Computed values

compound; symmetry; case; method; theoretical minimum direct band gap [eV]
orthorhombic Ba3SSe2; Immm, no. 71; +3% shear strain between [001] and [100]; DD-r2SCANH; 3.631